Computed values

Sr8BiSb2AsBr4 (space group Pm) by HSE -> ΔEf -1.63 eV atom⁻¹
Ag2Ga2SSe3 (space group C2) by GGA-PBEsol -> ΔEf -0.44 eV atom⁻¹
hexagonal GePdTi (space group P-6m2) by r²SCAN -> ΔEf -0.66 eV atom⁻¹
HgS (space group P42/mnm) by r²SCAN -> ΔEf -0.20 eV atom⁻¹; vs observed: HgS (phase not stated): formation enthalpy -58.2 kJ/mol (298 K)
orthorhombic CuLa2Sn6 (space group Amm2) by r2SCAN+SOC -> ΔEf -0.53 eV atom⁻¹
triclinic BiSbSe4 (space group P-1) by PET-MAD-S 1.6+D3(BJ) (machine-learned potential) -> ΔEf -0.29 eV atom⁻¹
tetragonal MgMnSc2 (space group P4/mmm) by GGA-PBEsol -> ΔEf -0.02 eV atom⁻¹
tetragonal scandium monotelluride (ScTe) (space group P4/nmm) by LDA (remark: doubtful: it includes the strain energy of another functional's geometry) -> ΔEf -1.20 eV atom⁻¹
CaMgIn (space group P4/nmm) by HSE (remark: doubtful: it includes the strain energy of another functional's geometry) -> ΔEf -0.36 eV atom⁻¹
tetragonal H4N2Sr (space group I4_1/amd) by SevenNet-0 (machine-learned potential) -> ΔEf -0.65 eV atom⁻¹; vs observed: formation enthalpy -83.2 kcal/mol (298 K)
HfV3In2C2 (space group P3m1) by PET-MAD-S 1.6 (machine-learned potential) -> ΔEf -0.52 eV atom⁻¹
orthorhombic sodium thioarsenate (Na3AsS4) (space group Pmn2_1) by LDA (remark: doubtful: it includes the strain energy of another functional's geometry) -> ΔEf -0.76 eV atom⁻¹
tetragonal Cu2FeNiZr8 (space group P422) by GGA-PBEsol -> ΔEf -0.18 eV atom⁻¹
tetragonal AuNb3 (space group P4/mmm) by PET-OMAD-S (machine-learned potential) -> ΔEf -0.10 eV atom⁻¹
monoclinic Cu2Nb8O21 (space group C2/m) by GGA-PBEsol -> ΔEf -2.49 eV atom⁻¹
CdHgSeTe (space group Pmc21) by LDA (remark: doubtful: it includes the strain energy of another functional's geometry) -> ΔEf -0.28 eV atom⁻¹
tetragonal ordered CoGe0.2Si0.8 (space group P4/m) by HSE (remark: doubtful: it includes the strain energy of another functional's geometry) -> ΔEf -0.05 eV atom⁻¹
trigonal Au2Ga2SnSr (space group P-3m1) by GGA-PBEsol -> ΔEf -0.44 eV atom⁻¹
orthorhombic Mo8TaTi3 (space group Immm) by r²SCAN -> ΔEf -0.16 eV atom⁻¹
monoclinic Co2FeRh6Ti3 (space group C2/m) by GGA-PBEsol (remark: not the ground state) -> ΔEf -0.50 eV atom⁻¹
tetragonal HfRhScZn (space group P4mm) by PET-OMat-S (machine-learned potential) -> ΔEf -0.61 eV atom⁻¹
Cr3Si-type PtV3 by vdW-DF-cx -> ΔEf -0.45 eV atom⁻¹
monoclinic CrFeSb4 (space group P2/m) by PET-OMat-S (machine-learned potential) -> ΔEf 0.07 eV atom⁻¹
monoclinic CuMnSe3Sr (space group P2_1/m) by GGA-PBEsol -> ΔEf -0.84 eV atom⁻¹